DFT results

Nd₂HgO₄ (C2/m, monoclinic), temperature: 600 K / r²SCAN / third-order force as a percentage of the second-order force for classical thermal displacements 23 / percentage of the inverse lifetime of heat-carrying phonons due to four-phonon collisions 9 / coherence contribution to lattice thermal conductivity in percent 13
Ga₂Te₂S (Cc, monoclinic), temperature: 300 K / r2SCAN+rVV10 / third-order force as a percentage of the second-order force for classical thermal displacements 19 / percentage of the inverse lifetime of heat-carrying phonons due to four-phonon collisions 22 / coherence contribution to lattice thermal conductivity in percent 3
MnSn₂O₆ (P4₂/mnm, tetragonal), temperature: 600 K / r2SCAN+U / third-order force as a percentage of the second-order force for classical thermal displacements 19 / percentage of the inverse lifetime of heat-carrying phonons due to four-phonon collisions 7 / coherence contribution to lattice thermal conductivity in percent 4
6H-zinc sulphide, temperature: 300 K / r²SCAN / third-order force as a percentage of the second-order force for classical thermal displacements 21 / percentage of the inverse lifetime of heat-carrying phonons due to four-phonon collisions 18 / coherence contribution to lattice thermal conductivity in percent 1